DFT results

PBE0 predicts that MgBe2P2O8 in C2/c has a formation energy from the elements of -2.66 eV per atom. r2SCAN gives Al5CoZr in P4/mmm a formation energy from the elements of -0.49 eV per atom. r2SCAN predicts that CdMgAgTlSe4 in I-4 (non-spin-polarized) has a formation energy from the elements of -0.67 eV per atom. r2SCAN predicts that RhCaH3 in Pm-3m has a formation energy from the elements of -0.65 eV per atom. r2SCAN predicts that ZnAl2As2Te in Cmc21 has a formation energy from the elements of -0.56 eV per atom. r2SCAN predicts that Co2ZrLuSi2 in P2_1/m has a formation energy from the elements of -0.77 eV per atom. r2SCAN gives PbBe3O4 in P-62c a formation energy from the elements of -2.43 eV per atom. r2SCAN predicts that Cd2Zr5B8 in P-3m1 has a formation energy from the elements of -0.87 eV per atom. r2SCAN gives WVSb in P4/nmm a formation energy from the elements of -0.05 eV per atom. r2SCAN gives Ta7RhLaK7O24 in R3m a formation energy from the elements of -2.86 eV per atom. r2SCAN+rVV10 gives YSc3Pt4Sb4 in P-43m a formation energy from the elements of -1.29 eV per atom. r2SCAN+rVV10 predicts that K2SbOF5 in P31 has a formation energy from the elements of -2.68 eV per atom.